Within PBE, the ilmenite TiNiO3 (0001) surface [R-3] (4.6 Å slab) is found to have a nearest-neighbor distance averaged over all atoms of 1.828 Å, an extent of the slab's atomic coordinates along the surface normal of 3.339 Å and a smallest interatomic separation of 1.773 Å.
Within PBE, the AgLiF2 (100) surface [Pmn21] (7.8 Å slab) is found to have a nearest-neighbor distance averaged over all atoms of 1.957 Å, an extent of the slab's atomic coordinates along the surface normal of 6.394 Å and a smallest interatomic separation of 1.812 Å.
Within LDA, the Ge2SiC (11-20) surface [R3m] (5.3 Å slab) is found to have a nearest-neighbor distance averaged over all atoms of 1.994 Å, an extent of the slab's atomic coordinates along the surface normal of 4.656 Å and a smallest interatomic separation of 1.777 Å.
the zinc blende InSb (110) surface (9.4 Å slab) was studied in PBE, where its nearest-neighbor distance averaged over all atoms equals 2.858 Å, its extent of the slab's atomic coordinates along the surface normal equals 7.665 Å and its smallest interatomic separation equals 2.846 Å.
Within PBE, a (111)-oriented slab of Be2B (~11 Å thick, outermost Be replaced by Sc) is found to have a nearest-neighbor distance averaged over all atoms of 2.021 Å, a height difference Δz between the highest and lowest atoms of 10.62 Å and a distance from a substituted site to the nearest host atom in the film of 2.298 Å.
Within r2SCAN, the Ti3CN2 (001) surface [I4/mmm] (6.4 Å slab) is found to have a nearest-neighbor distance averaged over all atoms of 2.082 Å, an extent of the slab's atomic coordinates along the surface normal of 4.384 Å and a smallest interatomic separation of 2.029 Å.
the In2Ir (010) surface [Fddd] (10.0 Å slab) was studied in PBE, where its nearest-neighbor distance averaged over all atoms equals 2.716 Å, its extent of the slab's atomic coordinates along the surface normal equals 9.459 Å and its smallest interatomic separation equals 2.642 Å.
Within PBEsol, the Au4ZrHf (100) surface [C2/m] (8.7 Å slab) is found to have a nearest-neighbor distance averaged over all atoms of 2.858 Å, an extent of the slab's atomic coordinates along the surface normal of 7.234 Å and a smallest interatomic separation of 2.824 Å.
Within PBE, the NaK4Cl5 (100) surface [C2/m] (6.4 Å slab) is found to have a nearest-neighbor distance averaged over all atoms of 2.865 Å, an extent of the slab's atomic coordinates along the surface normal of 4.558 Å and a smallest interatomic separation of 2.765 Å.
The (010) surface of LaYSc2O6 [Cm] (6.9 Å film) was studied in PBEsol, where its nearest-neighbor distance averaged over all atoms equals 2.042 Å, its extent of the slab's atomic coordinates along the surface normal equals 5.623 Å and its smallest interatomic separation equals 1.886 Å.
Within PBE, the Ta2O5 (010) surface [Cmmm] (19.7 Å slab) is found to have a nearest-neighbor distance averaged over all atoms of 1.947 Å, an extent of the slab's atomic coordinates along the surface normal of 17.68 Å and a smallest interatomic separation of 1.894 Å.
the NiPtTe2 (11-20) surface [R3m] (3.9 Å slab) was studied in PBEsol, where its nearest-neighbor distance averaged over all atoms equals 2.486 Å, its extent of the slab's atomic coordinates along the surface normal equals 3.482 Å and its smallest interatomic separation equals 2.434 Å.
the B2 PdAl (110) surface (10.8 Å slab) was studied in PBEsol, where its nearest-neighbor distance averaged over all atoms equals 2.580 Å, its extent of the slab's atomic coordinates along the surface normal equals 8.672 Å and its smallest interatomic separation equals 2.533 Å.
Within PBEsol, the (10-10) surface of BaMoS3 [P63/mmc] (11.5 Å film) is found to have a nearest-neighbor distance averaged over all atoms of 2.570 Å, an extent of the slab's atomic coordinates along the surface normal of 9.679 Å and a smallest interatomic separation of 2.411 Å.
Within PBE+D3(BJ), a sheet of GeAsSe [Pnna] (1 layer) is found to have a nearest-neighbor distance averaged over all atoms of 2.411 Å, a height difference Δz between the highest and lowest atoms of 3.437 Å, a length of lattice vector a of 5.037 Å and a b-axis lattice constant of 10.25 Å.
The (11-20) surface of InGaZnO4 [R3m] (6.6 Å film) was studied in LDA, where its nearest-neighbor distance averaged over all atoms equals 1.912 Å, its extent of the slab's atomic coordinates along the surface normal equals 5.134 Å and its smallest interatomic separation equals 1.831 Å.
the low-temperature Ir2LaSi2 (100) surface (6.2 Å slab) was studied in PBE, where its nearest-neighbor distance averaged over all atoms equals 2.531 Å, its extent of the slab's atomic coordinates along the surface normal equals 4.440 Å and its smallest interatomic separation equals 2.334 Å.
The (010) face of lautite (CuAsS) [Pnma] (3.8 Å slab) was studied in PBEsol, where its nearest-neighbor distance averaged over all atoms equals 2.209 Å, its extent of the slab's atomic coordinates along the surface normal equals 2.113 Å and its smallest interatomic separation equals 2.189 Å.
the NiIrSi2 (110) surface [Pmc21] (8.7 Å slab) was studied in PBE, where its nearest-neighbor distance averaged over all atoms equals 2.319 Å, its extent of the slab's atomic coordinates along the surface normal equals 7.143 Å and its smallest interatomic separation equals 2.282 Å.
the BaSi2 (11-20) surface [P6/mmm] (8.2 Å slab) was studied in PBEsol, where its nearest-neighbor distance averaged over all atoms equals 2.717 Å, its extent of the slab's atomic coordinates along the surface normal equals 6.688 Å and its smallest interatomic separation equals 2.360 Å.
the bcc Fe (110) surface (17.7 Å slab) was studied in PBEsol, where its nearest-neighbor distance averaged over all atoms equals 2.419 Å, its extent of the slab's atomic coordinates along the surface normal equals 15.81 Å and its smallest interatomic separation equals 2.418 Å.
the AuPd (110) surface [P4/nmm] (4.0 Å slab) was studied in PBE, where its nearest-neighbor distance averaged over all atoms equals 2.781 Å, its extent of the slab's atomic coordinates along the surface normal equals 2.087 Å and its smallest interatomic separation equals 2.731 Å.
Within PBE, the (100) surface of orthorhombic NiGe [Pnma] (5.4 Å film) is found to have a nearest-neighbor distance averaged over all atoms of 2.356 Å, an extent of the slab's atomic coordinates along the surface normal of 4.870 Å and a smallest interatomic separation of 2.316 Å.
the CuNi2Co (110) surface [P4mm] (5.3 Å slab) was studied in PBE, where its nearest-neighbor distance averaged over all atoms equals 2.452 Å, its extent of the slab's atomic coordinates along the surface normal equals 3.578 Å and its smallest interatomic separation equals 2.401 Å.
Within PBE, the PbCaB4C4 (100) surface [I422] (5.4 Å slab) is found to have a nearest-neighbor distance averaged over all atoms of 1.682 Å, an extent of the slab's atomic coordinates along the surface normal of 4.234 Å and a smallest interatomic separation of 1.433 Å.
Within PBEsol, the Zr2Si (100) surface [I4/mcm] (13.1 Å slab) is found to have a nearest-neighbor distance averaged over all atoms of 2.717 Å, an extent of the slab's atomic coordinates along the surface normal of 11.64 Å and a smallest interatomic separation of 2.631 Å.
Within PBE+D3(BJ), a 2D sheet of PbO-type FeTe (3L) is found to have a nearest-neighbor distance averaged over all atoms of 2.557 Å, a height difference Δz between the highest and lowest atoms of 16.32 Å and an average interlayer spacing of 6.318 Å.
the GaZnAu (10-10) surface [P-62m] (12.5 Å slab) was studied in r2SCAN, where its nearest-neighbor distance averaged over all atoms equals 2.639 Å, its extent of the slab's atomic coordinates along the surface normal equals 10.77 Å and its smallest interatomic separation equals 2.574 Å.
Within PBE, the MnP-type SnPd (010) surface (8.0 Å slab) is found to have a nearest-neighbor distance averaged over all atoms of 2.687 Å, an extent of the slab's atomic coordinates along the surface normal of 6.069 Å and a smallest interatomic separation of 2.658 Å.
Within PBEsol, the (101) surface of Fe2B [I4/mcm] (6.4 Å film) is found to have a nearest-neighbor distance averaged over all atoms of 2.048 Å, an extent of the slab's atomic coordinates along the surface normal of 5.213 Å and a smallest interatomic separation of 1.967 Å.
the Ga6P3Sb2As (100) surface [C2] (18.4 Å slab) was studied in r2SCAN, where its nearest-neighbor distance averaged over all atoms equals 2.418 Å, its extent of the slab's atomic coordinates along the surface normal equals 16.98 Å and its smallest interatomic separation equals 2.326 Å.
the CoAsP (100) surface [P21] (10.4 Å slab) was studied in PBE, where its nearest-neighbor distance averaged over all atoms equals 2.251 Å, its extent of the slab's atomic coordinates along the surface normal equals 8.772 Å and its smallest interatomic separation equals 2.174 Å.